CaCu2S2 in P-3m1; r2SCAN; net spin moment: 0.00 μB per atom
LiScGe2O6 in R3; r2SCAN; net spin moment: 0.00 μB per atom
CsTa3O6(SeO3)2 in P-3m1; HSE06; net spin moment: 0.00 μB per atom
Zr2I3Cl in P21/m; r2SCAN+rVV10; net spin moment: 0.00 μB per atom
CeZrAs4 in Pmc21; r2SCAN; net spin moment: 0.00 μB per atom
NiFe2CrO6 in R3; r2SCAN; net spin moment: 0.00 μB per atom
N2S4O2 in P-1; r2SCAN+D4; net spin moment: 0.00 μB per atom
lithium hexafluoroplumbate (Li2PbF6) in P-31m; HSE06; net spin moment: 0.00 μB per atom
KCo2O4 in P21/m; r2SCAN+rVV10 (remark: the magnetic order is undecided); net spin moment: 0.14 μB per atom
TaBS4 in I41/a; r2SCAN; net spin moment: 0.00 μB per atom
Mg2ZnP2 in P3m1; HSEsol; net spin moment: 0.00 μB per atom
Rb2Cu3O4 in R-3m; r2SCAN (remark: the magnetic order is undecided); net spin moment: 0.33 μB per atom
RbAu4Ge4 in I4/m; r2SCAN; net spin moment: 0.00 μB per atom
Sc3AlC4 in Immm; r2SCAN; net spin moment: 0.00 μB per atom
Y2Pt2In in P4/mbm; PBE; net spin moment: 0.00 μB per atom
Ca6Pt3Sn in P63mc; PBE; net spin moment: 0.00 μB per atom
Nb8Sb in R-3; PBE; net spin moment: 0.00 μB per atom
SiNF in Pca21; r2SCAN+D4; net spin moment: 0.00 μB per atom
Hg-1234 (Ba2Ca3Cu4HgO10); r2SCAN; net spin moment: 0.00 μB per atom
h-samarium manganite; r2SCAN+U (remark: 4f moments left out; the magnetic order is undecided); net spin moment: 0.27 μB per atom
AlMoO3 in R32; r2SCAN+U; net spin moment: 0.00 μB per atom
perovskite LuGaO3; HSE06; net spin moment: 0.00 μB per atom
BaSr(O2)3 in Pm-3; PBE; net spin moment: 0.25 μB per atom
thallium(I) phosphate (Tl3PO4) in P63; PBE; net spin moment: 0.00 μB per atom